Formula  Symmetry  Case  Theory  low-frequency dielectric constant
MgHfSiO5  No. 9  under an applied pressure of 8 GPa  DFT (PBEsol)  10.7